| Formula | Symmetry | Case | Functional | Remark | Top optical phonon [cm-1] |
|---|---|---|---|---|---|
| tetragonal Sr4SbPBr2 | I-4m2, tetragonal | under 1 GPa pressure | r²SCAN | without LO-TO splitting | 260 |